Simulation summary

At the r2SCAN meta-GGA level, Zn at the bcc Mo Σ19 (116)[1-10] symmetric tilt boundary (areal solute density 1/0.61 nm⁻²) (remark: not checked against measurements) shows a free-surface segregation energy from a substitutional site in bulk Mo (negative if bound) (solute at its most stable site on either fracture surface) of -1.84 eV.